## SiHCl3 adsorbed on bare Si(100), with buckled dimers (p(2×2)), coverage 0.85 per nm², intact
rev-vdW-DF2//r²SCAN+rVV10 results
remark: the same calculation in r2SCAN+rVV10 missed its lab check; at best metastable, as a reacted form is lower in r2SCAN+rVV10
ΔE<sub>ads</sub> (negative means binding): -0.43 eV

## CH<sub>2</sub>F<sub>2</sub> bound to hydroxylated monoclinic ZrO<sub>2</sub>(-111), areal density of bridging OH 4.5/nm², coverage 0.75 per nm², intact
RPBE-D3//r²SCAN+rVV10 results
remark: not checked against measurements
ΔE<sub>ads</sub> (negative means binding): -0.40 eV

## Ru(C6H6)(chd) adsorbed on Ru(10-15), chd: 1,3-cyclohexadiene
rev-vdW-DF2 results
remark: this method missed its lab check; some starts fell apart, so it may be short-lived
binding energy to the surface (negative if bound): -4.08 eV
energy of formation from Ru(s), CH<sub>4</sub>(g) and H<sub>2</sub>(g): 9.69 eV

## SiH4 adsorbed on bare amorphous Al2O3, coverage 0.90 per nm², intact
rev-vdW-DF2//r²SCAN+rVV10 results
remark: not checked against measurements; one small patch, and a learned potential made the glass; at best metastable, as a reacted form is lower in r2SCAN+rVV10
ΔE<sub>ads</sub> (negative means binding): -0.35 eV

## hexafluoroacetylacetone (enol) adsorbed on dried amorphous SiO2, with strained, exposed Si and 1.4 free OH per nm², coverage 0.69 per nm², intact
RPBE-D3//r²SCAN+rVV10 results
remark: the same calculation in r2SCAN+rVV10 missed its lab check; one small patch, and a learned potential made the glass; the surface is metastable, as it has a lower form; at best metastable, as a reacted form is lower in r2SCAN+rVV10
ΔE<sub>ads</sub> (negative means binding): -0.64 eV

## ZrCl<sub>4</sub> on the AlN(0001) surface with 3/4 ML NH<sub>2</sub> and 1/4 ML NH<sub>3</sub> on the top Al atoms, coverage 1.00 per nm², intact
ωB97M-V//r²SCAN+rVV10 results
remark: not checked against measurements; the slab has an unscreened polarization field
ΔE<sub>ads</sub> (negative means binding): -1.93 eV

## Al/Ir-terminated IrAl(110) with adsorbed AlH<sub>2</sub>(CH<sub>3</sub>)
r²SCAN+rVV10//rev-vdW-DF2 results
remark: the same calculation in rev-vdW-DF2 missed its lab check; a bond is so stretched that an adsorbate may be little more than its pieces
binding energy to the surface (negative if bound): -4.41 eV
energy of formation from Al(s), CH<sub>4</sub>(g) and H<sub>2</sub>(g): -2.66 eV

## ZrCp(NMe2)3 adsorbed on chlorinated rutile TiO2(110), with 2.6 terminal Cl and 2.6 bridging Cl per nm², coverage 0.87 per nm², intact
rev-vdW-DF2//r²SCAN+rVV10 results
remark: not checked against measurements; its spin isn't that in which it was relaxed; the program warned about an electronic state; the gap nearly closes, so it's sensitive to the cell and method; depends on the slab's thickness
ΔE<sub>ads</sub> (negative means binding): -1.22 eV